DFT results

- MgOsO4 [Cmmm]: MS-B86bl heat of formation -1.36 eV atom⁻¹
- Ag6AlMg [P-6m2], N_i^0 defect, 24 atoms per supercell, pure elements as reference: PET-OMat-S (machine-learned potential) formation energy E_f 1.23 eV
- fluorite-type PtSn2, Lu_Pt defect, 1 of 8 replaced: PBEsol DOS within ~0.4 eV of E_F 0.389 states/eV per atom
- Pd4Pt4Zn(110) [I4/mmm], 5.8 Å thick: PBEsol E_surf 1.98 J/m^2
- Ge2NSc2Y2 [I4/mmm], Y_Sc^0 defect, simulation box of 35 atoms: mBEEF DOS within ~0.4 eV of E_F 0.592 states/eV per atom
- Au3V2(110) [P4/nmm], 9.3 Å thick: PBEsol (remark: not the ground state; doubtful: the cells may be in different spin or electronic states, so their differences needn't come from the stated change) DOS within ~0.2 eV of E_F 1.065 states/eV per atom, spin polarization around the Fermi energy 18.45 %
- Fe3Si4 [C2/m]: SevenNet-l3i5 (machine-learned potential) heat of formation -0.38 eV atom⁻¹
- ScPd4Au5 [P-1]: r2SCAN atomic volume 16.5 Å³/atom
- CV3 [Cmcm]: PBEsol heat of formation -0.40 eV atom⁻¹
- O6OsSr3 [P-1], V_O^0 defect (site 2 of 3), simulation box of 30 atoms: PBEsol DOS within ~0.4 eV of E_F 0.314 states/eV per atom, spin polarization around the Fermi energy 72.26 %, net spin magnetization integrated over the cell 8 Bohr magnetons, maximum atom-resolved spin moment 1.307 Bohr magnetons
- rhombohedral arsenic telluride, Ir_Te defect (6-fold site), 1 of 21 replaced: rev-vdW-DF2 (remark: doubtful) energy of substitution 1.02 eV
- molybdenum trioxide (MoO3) [Pnna], Li_i^0 defect, supercell of 32 atoms, under molybdenum-rich conditions: rSCAN (remark: doubtful: it includes the strain energy of another functional's geometry) formation energy E_f -2.52 eV
- AsCuGa2Te2 [F222]: r2SCAN unit-cell edge length a 5.883 Å, b lattice parameter 5.884 Å, unit-cell parameter c 17.85 Å, crystal density 5.731 g/cm^3, average nearest-neighbor distance 2.517 Å, mean bond length at the Cu site for 4-fold coordination 2.545 Å
- Ba4BrSbTe2 [I4/mmm]: r2SCAN computed direct band gap 0.956 eV
- AlIn3N5Sc(100) [Imm2], 3.4 Å thick: r2SCAN electron affinity 3.38 eV
- Ba3Bi4Li4 [C2/m], Ge_Bi defect (6-fold site), 1 of 12 replaced: HSE06 DOS within ~0.4 eV of E_F 0.212 states/eV per atom
- Na2ScSbTe4 [P2/m], Sn substituting for Sb, 1 in 4: r2SCAN energy of substitution -0.05 eV
- Cs3FH2(100) [I4/mmm], 10.8 Å thick: LDA electron affinity 1.27 eV
- CuCo6Pd [Amm2]: r2SCAN magnetic moment per atom 1.46 Bohr magnetons per atom
- Al3As6BIn2 [Cm]: r2SCAN unit-cell edge length a 13.37 Å, b lattice parameter 4.002 Å, unit-cell parameter c 11.42 Å
- Ba2O2SeTeZn2 [P3m1]: PBEsol elastic tensor component C13 30.22 GPa, elastic tensor component C33 71.73 GPa, elastic tensor component C44 24.18 GPa, Hill-averaged Poisson ratio 0.299, longitudinal sound speed in the polycrystalline material 3.846 km s⁻¹, transverse wave speed c_T in a polycrystalline solid 2.059 km s⁻¹
- C3Hf4N3Nb2 [P2/m], C_i^0 defect, 24 atoms per supercell, pure elements as reference: r²SCAN+D3(BJ) (remark: doubtful: it includes the strain energy of another functional's geometry) formation energy E_f 5.15 eV
- LuPtSn [P-62m], (10-10) surface, 19.1 Å film: vdW-DF2 (remark: doubtful: it includes the strain energy of another functional's geometry) E_surf 0.85 J/m^2
- Cd3HgS5Zn(11-20) [R3m], 8.1 Å thick: PBEsol electron affinity 4.43 eV